First-principles data

We ran HSE06 on r2SCAN+rVV10 geometries on tetragonal (P42/nmc) Hf0.5Zr0.5O2 with Mg on 3.12% of the cation sites and compensating vacancies on 1.56% of the O sites (clamped to the polar phase's (111) plane at -3% biaxial strain, in its own lowest orientation, one quasi-random Zr16Hf15MgO63 cell) (remark: the same calculation in r2SCAN+rVV10 missed its lab check; the tetragonal cell is distorted, and is tetragonal only on average) and found that its energy relative to the polar Pca21 film is -34.7 meV per formula unit.

When t-phase ZrO₂ (P42/nmc) with 6.25% Sc (cation-site basis) and 1.56% compensating O vacancies (O-site basis) (epitaxially strained to the (111) plane of the polar phase at -1% biaxial strain, in its own lowest-energy orientation, single Zr₃₀Sc₂O₆₃ SQS) is calculated with HSE06 on r2SCAN+rVV10 geometries (remark: the same calculation in r2SCAN+rVV10 missed its lab check), the energy relative to the polar Pca21 film is 11.2 meV per formula unit.

We ran r2SCAN on Sc-substituted polar orthorhombic Hf₀.₅Zr₀.₅O₂ with Sc on 6.25% of cation sites and 1.56% of the O sites vacant to compensate it (epitaxially strained to the (111) plane of the polar phase at +2% biaxial strain, in its own lowest-energy orientation, single Hf₁₅Zr₁₅Sc₂O₆₃ SQS) (remark: not checked against measurements) and found that its energy relative to the polar Pca21 film is 0.0 meV per formula unit.

We ran r2SCAN on non-polar orthorhombic (Pbcn) Hf0.5Zr0.5O2 with Ti on 6.25% of the cation sites (clamped to the polar phase's (001) plane at -3% biaxial strain, in its own lowest orientation, one quasi-random Hf15Zr15Ti2O64 cell) (remark: not checked against measurements) and found that its energy relative to the polar Pca21 film is -44.0 meV per formula unit.